First-principles data

GGA-PBEsol gives Ga2AlP3 (space group P3m1) (+1% uniaxial strain along [0001]) a strain energy per atom of 0.913 meV per atom and a stress along the uniaxial loading direction (positive for tension) of 1.540 GPa.
CHGNet 0.3.0 (machine-learned potential) predicts that an atomically thin sheet of TiSSe (uniaxial strain εyy = +1.5%, y in-plane and ⊥ shortest lattice vector) has a strain energy per atom of 0.604 meV per atom and a 2D uniaxial stress σ (positive in tension) of 0.431 N/m.
MACE-MPA-0 (machine-learned potential) predicts that nickel monoxide (NiO) (space group R-3m) ((11-20) in-plane biaxial strain of +2.4%) has a strain energy per atom of 13.86 meV per atom and a mean in-plane normal stress in the tension-positive convention of 9.641 GPa.
MACE-MPA-0 (machine-learned potential) predicts that La2ScAlO6 (space group I4/m) ((001) in-plane biaxial strain of +3%) has a strain energy per atom of 18.60 meV per atom and a mean in-plane normal stress in the tension-positive convention of 7.651 GPa.
PBE+D3(BJ) predicts that HgZnS2 (space group P3m1) ((10-10) in-plane biaxial strain of +0.5%) has a strain energy per atom of 0.323 meV per atom and a mean in-plane normal stress in the tension-positive convention of 0.436 GPa.
PET-MAD-S 1.6+D3(BJ) (machine-learned potential) gives In2SeS (space group P-6m2) ((0001) in-plane biaxial strain of +2%) a strain energy per atom of 5.925 meV per atom and a mean in-plane normal stress in the tension-positive convention of 1.633 GPa.
PET-MAD-S 1.6 (machine-learned potential) gives Ag3SnP7 (space group P2_1/m) ((001) in-plane biaxial strain of +1%) a strain energy per atom of 1.803 meV per atom and a mean in-plane normal stress in the tension-positive convention of 1.402 GPa.
AM05 predicts that α-quartz silicon dioxide (ε_[1-100] = +2%, uniaxial) has a strain energy per atom of 0.825 meV per atom and a stress along the uniaxial loading direction (positive for tension) of 1.467 GPa.
GGA-PBE predicts that Mn6InGaC2 (space group P4/mmm) ((001) in-plane biaxial strain of -3%) (remark: doubtful) has a strain energy per atom of 34.19 meV per atom.
PET-OMAD-S+D3(BJ) (machine-learned potential) predicts that Ba2LaNbO6 (space group C2/m) (-2% biaxial strain in the (100) plane) has a strain energy per atom of 9.559 meV per atom and a mean in-plane normal stress in the tension-positive convention of -4.947 GPa.
rigid-ion Morse (force field) gives SrAl2ZrO6 (space group Imm2) ((001) in-plane biaxial strain of +1.6%) a strain energy per atom of 5.205 meV per atom and a mean in-plane normal stress in the tension-positive convention of 4.805 GPa.
GGA-PBEsol predicts that Mg2OsH6 (space group Fm-3m) (+3% biaxial strain in (111), no Poisson relaxation) has a strain energy per atom of 8.089 meV per atom and a mean in-plane normal stress in the tension-positive convention of 5.318 GPa.
GGA-PBEsol predicts that orthorhombic strontium zirconium oxide (space group Pnma) (ε = +1.5% along [010], all other strain components zero) has a strain energy per atom of 2.542 meV per atom and a stress along the uniaxial loading direction (positive for tension) of 4.061 GPa.
PET-OMat-S (machine-learned potential) predicts that Pt3Ni3Ge2Si (space group Pm) (-4.5% biaxial strain in (001), no Poisson relaxation) has a strain energy per atom of 75.16 meV per atom and a mean in-plane normal stress in the tension-positive convention of -22.15 GPa.
PET-OMAD-S (machine-learned potential) gives LaCu2Si2 (space group I4/mmm) (+4.5% uniaxial strain along [110], other dimensions held) a strain energy per atom of 16.63 meV per atom and a stress along the uniaxial loading direction (positive for tension) of 6.797 GPa.
PET-OMat-S (machine-learned potential) predicts that NbSiC2 (space group P6_3mc) (ε_[11-20] = -1.6%, uniaxial) has a strain energy per atom of 2.632 meV per atom and a stress along the uniaxial loading direction (positive for tension) of -4.356 GPa.
AM05 gives rhombohedral elemental bismuth (space group R-3m) (ε_[1-100] = -3%, uniaxial) a strain energy per atom of 5.086 meV per atom and a stress along the uniaxial loading direction (positive for tension) of -1.460 GPa.
r²SCAN gives GeSi3 (space group Cmcm) (+3% uniaxial strain along [001]) a strain energy per atom of 9.158 meV per atom and a stress along the uniaxial loading direction (positive for tension) of 4.701 GPa.
GGA-PBEsol gives Mg3Al2N4 (space group C2/c) (ε = +2.4% along [100], all other strain components zero) a strain energy per atom of 2.985 meV per atom and a stress along the uniaxial loading direction (positive for tension) of 3.681 GPa.
GGA-PBEsol predicts that In3P2Sb (space group Imm2) (+2.25% shear, axes [010] and [100]) has a strain energy per atom of 0.794 meV per atom and a τ of 0.402 GPa.
rigid-ion Morse (force field) predicts that tetragonal barium titanium oxide ((110) in-plane biaxial strain of +1.2%) (remark: doubtful) has a strain energy per atom of 3.913 meV per atom and a mean in-plane normal stress in the tension-positive convention of 3.989 GPa.
PET-OMAD-S (machine-learned potential) predicts that SnSi7Ge8 (space group P-4m2) (+4.5% shear, axes [001] and [100]) has a strain energy per atom of 6.844 meV per atom and a τ of 2.246 GPa.
r²SCAN+rVV10 predicts that 2H-tungsten(IV) selenide (space group P6_3/mmc) ((0001) in-plane biaxial strain of +1%) has a strain energy per atom of 2.814 meV per atom and a mean in-plane normal stress in the tension-positive convention of 2.259 GPa.
CHGNet 0.3.0 (machine-learned potential) gives Mo6SbS8 (space group R-3) ((0001) in-plane biaxial strain of +4.5%) a strain energy per atom of 7.226 meV per atom and a mean in-plane normal stress in the tension-positive convention of 1.182 GPa.
PET-OMAD-S (machine-learned potential) predicts that AlB2-type magnesium diboride (space group P6/mmm) (ε_[1-100] = +3%, uniaxial) has a strain energy per atom of 11.51 meV per atom and a stress along the uniaxial loading direction (positive for tension) of 12.35 GPa.
PET-OMAD-S (machine-learned potential) gives W2MoSi6 (space group Fmmm) (ε_[010] = -0.8%, uniaxial) a strain energy per atom of 1.229 meV per atom and a stress along the uniaxial loading direction (positive for tension) of -3.768 GPa.
SevenNet-0 (machine-learned potential) gives Hf4ZrW3C8 (space group Cm) ((001) in-plane biaxial strain of +1.2%) a strain energy per atom of 3.259 meV per atom and a mean in-plane normal stress in the tension-positive convention of 3.648 GPa.
Tersoff (force field) predicts that GeSi2 (space group Cm) (ε_[010] = +1.6%, uniaxial) has a strain energy per atom of 2.141 meV per atom and a stress along the uniaxial loading direction (positive for tension) of 1.890 GPa.
GGA-PBE predicts that a sheet of MoS2 (+1.2% biaxial strain in its plane) has a strain energy per atom of 4.170 meV per atom and a mean normal membrane stress (tension positive) of 1.881 N/m.
PET-OMat-S (machine-learned potential) predicts that W6Cr7 (space group R-3m) (-1.5% biaxial strain in the (0001) plane) has a strain energy per atom of 7.393 meV per atom and a mean in-plane normal stress in the tension-positive convention of -5.748 GPa.
SevenNet-0 (machine-learned potential) gives Sn3Si2 (space group Cm) (-3% biaxial strain in (001), no Poisson relaxation) a strain energy per atom of 18.46 meV per atom and a mean in-plane normal stress in the tension-positive convention of -3.525 GPa.
PET-OMat-S (machine-learned potential) gives WCrO4 (space group Immm) (+3% shear, axes [001] and [010]) (remark: doubtful: it relaxed to a cell whose proportions differ from the given one's by over 8%) a strain energy per atom of 3.091 meV per atom and a τ of 2.912 GPa.